Within DFT (LDA), a 5-layer stack of WS2 in AbA BcB AbA BaB CbC stacking (sites labeled bottom to top, uppercase for anions and lowercase for cations) (remark: not checked against measurements; the LDA lacks long-range dispersion) is found to have an interlayer binding energy (per interface) of 12.24 meV/Å².
a 5-layer stack of WSe2 in AbA CaC AbA BcB CbC stacking (sites labeled bottom to top, uppercase for anions and lowercase for cations) was studied in DFT (LDA) (remark: not checked against measurements; the LDA lacks long-range dispersion), where its interlayer binding energy (per interface) equals 12.69 meV/Å².
a 5-layer stack of MoS2 in AbA CaC AbA BaB AbA stacking (sites labeled bottom to top, uppercase for anions and lowercase for cations) was studied in DFT (LDA) (remark: not checked against measurements; the LDA lacks long-range dispersion), where its interlayer binding energy (per interface) equals 12.72 meV/Å².